First-principles data

We ran DFT (PBEsol) on Mn hopping between interstitial positions in β-SiC (path: the lowest for long-range travel, charge +2) (remark: not checked against measurements) and found that its lowest principal value of the saddle's elastic dipole less the ground state's orientation average (positive if it expands the crystal) is -5.1 eV, its middle principal value of the saddle's elastic dipole less the ground state's orientation average (positive if it expands the crystal) is 9.6 eV and its highest principal value of the saddle's elastic dipole less the ground state's orientation average (positive if it expands the crystal) is 9.6 eV.

We ran DFT (PBEsol) on He hopping between interstitial positions in monoclinic HfO2 (P2_1/c) (path: the lowest for long-range travel within one plane, charge 0) (remark: not checked against measurements) and found that its lowest principal value of the saddle's elastic dipole less the ground state's orientation average (positive if it expands the crystal) is 1.2 eV, its middle principal value of the saddle's elastic dipole less the ground state's orientation average (positive if it expands the crystal) is 6.7 eV and its highest principal value of the saddle's elastic dipole less the ground state's orientation average (positive if it expands the crystal) is 9.8 eV.

When Cl migration by the interstitial mechanism in α-Al2O3 (R-3c) (path: the lowest for long-range travel, charge +1) is calculated with DFT (PBEsol) (remark: a rival form or path lies close; not checked against measurements), the lowest principal value of the saddle's elastic dipole less the ground state's orientation average (positive if it expands the crystal) is -15.6 eV, the middle principal value of the saddle's elastic dipole less the ground state's orientation average (positive if it expands the crystal) is -2.6 eV and the highest principal value of the saddle's elastic dipole less the ground state's orientation average (positive if it expands the crystal) is 11.3 eV.

When Ga-vacancy-assisted migration of Ga-site Sn in wurtzite GaN (path: the lowest for long-range travel within one plane, charge -2) is calculated with r2SCAN meta-GGA (remark: a rival form or path lies close; not checked against measurements), the lowest principal value of the saddle's elastic dipole less the ground state's orientation average (positive if it expands the crystal) is -6.6 eV, the middle principal value of the saddle's elastic dipole less the ground state's orientation average (positive if it expands the crystal) is 3.5 eV and the highest principal value of the saddle's elastic dipole less the ground state's orientation average (positive if it expands the crystal) is 7.5 eV.

We ran DFT (PBEsol) on S hopping between interstitial positions in wurtzite AlN (path: the lowest for long-range travel within one plane, charge -2) (remark: depends on the cell's size; a rival form or path lies close; not checked against measurements) and found that its lowest principal value of the saddle's elastic dipole less the ground state's orientation average (positive if it expands the crystal) is -2.5 eV, its middle principal value of the saddle's elastic dipole less the ground state's orientation average (positive if it expands the crystal) is 2.8 eV and its highest principal value of the saddle's elastic dipole less the ground state's orientation average (positive if it expands the crystal) is 20.2 eV.

We ran HSE06 hybrid DFT on Au hopping between interstitial positions in baddeleyite (ZrO2) (path: the lowest for long-range travel within one plane, charge +3) (remark: a rival form or path lies close; not checked against measurements) and found that its lowest principal value of the saddle's elastic dipole less the ground state's orientation average (positive if it expands the crystal) is 1.8 eV, its middle principal value of the saddle's elastic dipole less the ground state's orientation average (positive if it expands the crystal) is 17.1 eV and its highest principal value of the saddle's elastic dipole less the ground state's orientation average (positive if it expands the crystal) is 39.6 eV.

We ran DD-r2SCAN on Si-vacancy-assisted migration of Si-site Ge in diamond cubic Si (Fd-3m) (path: the lowest for long-range travel, charge 0) (remark: a rival form or path lies close; the same calculation in r2SCAN missed its lab check) and found that its lowest principal value of the saddle's elastic dipole less the ground state's orientation average (positive if it expands the crystal) is -14.6 eV, its middle principal value of the saddle's elastic dipole less the ground state's orientation average (positive if it expands the crystal) is 3.3 eV and its highest principal value of the saddle's elastic dipole less the ground state's orientation average (positive if it expands the crystal) is 3.5 eV.

When N hopping between interstitial positions in hafnium zirconium oxide HfZrO4 (Pc) (an ordered alloy, path: the lowest for long-range travel along one line, charge -3) is calculated with HSE06 hybrid DFT (remark: a rival form or path lies close; not checked against measurements), the lowest principal value of the saddle's elastic dipole less the ground state's orientation average (positive if it expands the crystal) is -10.8 eV, the middle principal value of the saddle's elastic dipole less the ground state's orientation average (positive if it expands the crystal) is -8.0 eV and the highest principal value of the saddle's elastic dipole less the ground state's orientation average (positive if it expands the crystal) is 5.0 eV.

We ran RPBE on Rh-vacancy-assisted migration of Rh-site Mg in fcc Rh (path: the lowest for long-range travel) (remark: the same calculation in PBEsol missed its lab check) and found that its lowest principal value of the saddle's elastic dipole less the ground state's orientation average (positive if it expands the crystal) is -1.3 eV, its middle principal value of the saddle's elastic dipole less the ground state's orientation average (positive if it expands the crystal) is 2.4 eV and its highest principal value of the saddle's elastic dipole less the ground state's orientation average (positive if it expands the crystal) is 12.5 eV.

When Si migration by the interstitial mechanism in hexagonal La2O3 (P-3m1) (path: the lowest for long-range travel within one plane, charge 0) is calculated with DFT (PBEsol) (remark: a rival form or path lies close; not checked against measurements), the lowest principal value of the saddle's elastic dipole less the ground state's orientation average (positive if it expands the crystal) is -7.2 eV, the middle principal value of the saddle's elastic dipole less the ground state's orientation average (positive if it expands the crystal) is 1.4 eV and the highest principal value of the saddle's elastic dipole less the ground state's orientation average (positive if it expands the crystal) is 11.3 eV.

When Ga-vacancy-assisted migration of Ga-site Zr in monoclinic Ga2O3 (path: the lowest for long-range travel along one line, charge -2) is calculated with r2SCAN meta-GGA (remark: depends on the cell's size; a rival form or path lies close; not checked against measurements), the lowest principal value of the saddle's elastic dipole less the ground state's orientation average (positive if it expands the crystal) is -7.1 eV, the middle principal value of the saddle's elastic dipole less the ground state's orientation average (positive if it expands the crystal) is -1.6 eV and the highest principal value of the saddle's elastic dipole less the ground state's orientation average (positive if it expands the crystal) is 16.5 eV.